First-principles data

| formula | case | method | remark | result |
|---|---|---|---|---|
| a-InZnO (In:Zn = 1:1) | Zn atom (bonded to 4 O; 2.05 Å from the defect) at an O vacancy with one H 3.6 Å away (charge -1; as H on metal; the missing O was bonded to 1 In and 3 Zn; the metals nearest to the vacant site are In at 2.0 Å, Zn at 2.1 Å, In at 2.4 Å, In at 2.6 Å and Zn at 3.1 Å) | HSE06 on r²SCAN geometries | such values missed their lab check; a learned potential made the glass; it may ionize in a larger cell; metals trap two of the electrons, and in HSE06 such forms are almost never as stable as charge +1 | ⁶⁷Zn quadrupolar coupling constant C_Q 18.5 MHz |
| a-GaZnO (Ga:Zn = 1:2) | Zn atom (bonded to 4 O; 2.60 Å from the defect) at interstitial H (charge -1; as a hydroxyl; nearest metals Zn at 2.5 Å, Ga at 2.5 Å, Zn at 2.6 Å, Ga at 2.7 Å and Zn at 2.8 Å) | r2SCAN | such values missed their lab check; a learned potential made the glass; it may ionize in a larger cell; metals trap two of the electrons, and in HSE06 such forms are almost never as stable as charge +1 | ⁶⁷Zn quadrupolar coupling constant C_Q 13.7 MHz; electric field gradient asymmetry parameter 0.45 |
| a-InZnO (In:Zn = 1:5) | Zn atom (bonded to 4 O; 3.87 Å from the defect) (the lower in coupling of 2 such) at interstitial H (charge +1; as a hydroxyl; nearest metals Zn at 2.4 Å, Zn at 2.4 Å, Zn at 2.6 Å, Zn at 2.6 Å and In at 2.7 Å) | LAK on r²SCAN geometries | such values missed their lab check; a learned potential made the glass; the sign means little, as η is near 1 | ⁶⁷Zn quadrupolar coupling constant C_Q 23.2 MHz |
| a-GaZnO (Ga:Zn = 1:5) | Zn atom (bonded to 4 O; 3.72 Å from the defect) at an O vacancy holding one H (charge +1; as H on metal; the missing O was bonded to 2 Ga and 1 Zn; nearest metals Ga at 1.7 Å, Zn at 2.0 Å, Ga at 2.9 Å, Zn at 3.1 Å and Ga at 3.4 Å) | HSE06 on r²SCAN geometries | such values missed their lab check; a learned potential made the glass | ⁶⁷Zn quadrupolar coupling constant C_Q 27.8 MHz |
| a-GaZnO (Ga:Zn = 2:1) | Zn atom (bonded to 4 O; 3.44 Å from the defect) at interstitial H (charge -1; as H on metal; nearest metals Zn at 1.7 Å, Ga at 1.7 Å, Ga at 2.8 Å, Ga at 3.0 Å and Ga at 3.4 Å) | LAK on r²SCAN geometries | such values missed their lab check; a learned potential made the glass; usually not the lowest form at this charge; the sign means little, as η is near 1 | ⁶⁷Zn quadrupolar coupling constant C_Q 17.9 MHz |
| amorphous In-Zn oxide (In:Zn = 2:1) | Zn atom (bonded to 4 O; to 5 O without the defect; 2.96 Å from the defect) at interstitial H (charge -1; as H on metal; nearest metals In at 2.0 Å, In at 2.1 Å, In at 2.8 Å, In at 3.0 Å and Zn at 3.0 Å) | LAK on r²SCAN geometries | such values missed their lab check; a learned potential made the glass; usually not the lowest form at this charge; includes a lasting rearrangement of the glass | ⁶⁷Zn quadrupolar coupling constant C_Q -36.9 MHz |
| amorphous 2:1:3 indium-gallium-zinc oxide | Zn atom (bonded to 4 O; 3.76 Å from the defect) at an O vacancy holding one H (charge -1; as H on metal; the missing O was bonded to 3 In; nearest metals In at 2.1 Å, In at 2.6 Å, In at 2.6 Å, Ga at 2.6 Å and Ga at 3.1 Å) | HSE06 on r²SCAN geometries | such values missed their lab check; a learned potential made the glass; the structure isn't a minimum in HSE06; it may ionize in a larger cell; metals trap two of the electrons, and in HSE06 such forms are almost never as stable as charge +1 | ⁶⁷Zn quadrupolar coupling constant C_Q 15.2 MHz |
| amorphous In-Zn oxide (In:Zn = 1:2) | Zn atom (bonded to 4 O; 3.53 Å from the defect) at interstitial H (charge -1; as H on metal; nearest metals Zn at 1.6 Å, In at 2.2 Å, Zn at 2.4 Å, Zn at 3.1 Å and In at 3.3 Å) | r2SCAN | such values missed their lab check; a learned potential made the glass; usually not the lowest form at this charge | ⁶⁷Zn quadrupolar coupling constant C_Q 29.4 MHz; electric field gradient asymmetry parameter 0.15 |
| amorphous InGaZnO4 quenched at 270 K/ps | Zn atom (bonded to 4 O; 2.53 Å from the defect) at an O vacancy (charge +2; the missing O was bonded to 1 In, 1 Ga and 1 Zn; nearest metals Zn at 1.9 Å, In at 2.2 Å, Zn at 2.5 Å, Ga at 3.1 Å and Zn at 3.4 Å) | r2SCAN | such values missed their lab check; a learned potential made the glass; includes a lasting rearrangement of the glass | ⁶⁷Zn quadrupolar coupling constant C_Q 28.7 MHz; electric field gradient asymmetry parameter 0.17 |
| amorphous In-Ga-Zn oxide (In:Ga:Zn = 2:1:2) | Zn atom (bonded to 4 O; 3.66 Å from the defect) at an O vacancy holding one H (charge -1; as H on metal; the missing O was bonded to 3 In and 1 Zn; nearest metals In at 1.8 Å, In at 2.2 Å, Zn at 2.2 Å, In at 2.3 Å and Zn at 3.7 Å) | LAK on r²SCAN geometries | such values missed their lab check; a learned potential made the glass; it may ionize in a larger cell; metals trap two of the electrons, and in HSE06 such forms are almost never as stable as charge +1 | ⁶⁷Zn quadrupolar coupling constant C_Q -18.5 MHz |
| a-GaZnO (Ga:Zn = 1:1) | Zn atom (bonded to 4 O at 1.90 to 2.21 Å), pristine, quenched model 5 | LAK on r²SCAN geometries | such values missed their lab check; a learned potential made the glass | ⁶⁷Zn quadrupolar coupling constant C_Q -23.1 MHz |
| amorphous 1:3:6 indium-gallium-zinc oxide | Zn atom (bonded to 4 O; 3.31 Å from the defect) at interstitial H (charge -1; as H on metal; nearest metals Ga at 1.6 Å, Ga at 2.0 Å, Ga at 2.9 Å, In at 3.0 Å and Zn at 3.3 Å) | HSE06 on r²SCAN geometries | such values missed their lab check; a learned potential made the glass; usually not the lowest form at this charge | ⁶⁷Zn quadrupolar coupling constant C_Q -33.5 MHz |
| amorphous 2:1:1 indium-gallium-zinc oxide | Zn atom (bonded to 4 O; 3.38 Å from the defect) at interstitial H (charge -1; as a hydroxyl; nearest metals Zn at 2.6 Å, In at 2.7 Å, In at 3.0 Å, In at 3.1 Å and In at 3.1 Å) | HSE06 on r²SCAN geometries | such values missed their lab check; a learned potential made the glass; metals trap two of the electrons, and in HSE06 such forms are almost never as stable as charge +1; includes a lasting rearrangement of the glass | ⁶⁷Zn quadrupolar coupling constant C_Q -15.8 MHz |
| amorphous 1:3:2 indium-gallium-zinc oxide | Zn atom (bonded to 5 O; 3.56 Å from the defect) at an O vacancy (charge 0; the missing O was bonded to 1 In, 2 Ga and 1 Zn; nearest metals In at 1.6 Å, Ga at 2.0 Å, Zn at 2.1 Å, Ga at 2.2 Å and Zn at 3.6 Å) | r2SCAN | such values missed their lab check; a learned potential made the glass | ⁶⁷Zn quadrupolar coupling constant C_Q -17.8 MHz; electric field gradient asymmetry parameter 0.70 |
| amorphous 2:3:1 indium-gallium-zinc oxide | Zn atom (bonded to 4 O at 1.85 to 2.11 Å), pristine, quenched model 6 | LAK on r²SCAN geometries | such values missed their lab check; a learned potential made the glass | ⁶⁷Zn quadrupolar coupling constant C_Q 32.8 MHz |
| a-InZnO (In:Zn = 1:3) | Zn atom (bonded to 4 O at 1.89 to 2.05 Å), pristine, quenched model 7 | LAK on r²SCAN geometries | such values missed their lab check; a learned potential made the glass | ⁶⁷Zn quadrupolar coupling constant C_Q -23.2 MHz |
| amorphous 5:1:6 indium-gallium-zinc oxide | Zn atom (bonded to 4 O at 1.90 to 2.07 Å) (the higher in coupling of 2 such), pristine, quenched model 5 | r²SCAN with semicore states | such values missed their lab check; a learned potential made the glass; the sign means little, as η is near 1 | ⁶⁷Zn quadrupolar coupling constant C_Q 21.9 MHz |
| amorphous 1:1:4 indium-gallium-zinc oxide | Zn atom (bonded to 5 O; to 4 O without the defect; 2.49 Å from the defect) at interstitial H (charge -1; as a hydroxyl; nearest metals Zn at 2.3 Å, Zn at 2.5 Å, Zn at 2.5 Å, Zn at 2.6 Å and Ga at 2.9 Å) | HSE06 on r²SCAN geometries | such values missed their lab check; a learned potential made the glass; it may ionize in a larger cell; metals trap two of the electrons, and in HSE06 such forms are almost never as stable as charge +1; includes a lasting rearrangement of the glass | ⁶⁷Zn quadrupolar coupling constant C_Q 17.8 MHz |
| amorphous 1:1:2 indium-gallium-zinc oxide | Zn atom (with a share of the trapped electrons; neighbours O at 1.97, 2.03 and 2.08 Å; nearest metal Zn at 2.42 Å; 1.64 Å from the defect) at an O vacancy with one H 2.4 Å away (charge -1; as H on metal; the missing O was bonded to 1 In, 1 Ga and 2 Zn; the metals nearest to the vacant site are Zn at 1.5 Å, Zn at 1.6 Å, In at 2.0 Å, Ga at 3.0 Å and Ga at 3.6 Å) | r2SCAN | such values missed their lab check; a learned potential made the glass; it may ionize in a larger cell; metals trap two of the electrons, and in HSE06 such forms are almost never as stable as charge +1; includes a lasting rearrangement of the glass | ⁶⁷Zn quadrupolar coupling constant C_Q -11.5 MHz; electric field gradient asymmetry parameter 0.87 |